Calculated properties

## diffusion of the pair of substitutional S and a vacancy on Si sites along the Σ3 (112)[1-10] symmetric tilt grain boundary in fluorite CoSi2
r²SCAN results
remark: not checked against measurements
defect segregation energy, E_seg, from the CoSi2 bulk to the boundary (negative for attraction): -0.90 eV